At the DFT-HSE06 level, Va_B in c-BN (charge -2, spin 1/2, about C3v symmetry, nucleus: B with 4 N at 1.52 to 1.59 Å, 1.52 Å from the atom with the most spin, mean of 3 alike) (remark: in a test radical the isotropic part was over 25% off the all-electron value) shows a ¹¹B isotropic HFCC of -19.3 MHz and a ¹¹B anisotropic hyperfine constant b (A∥ = a + 2b) of 2.97 MHz.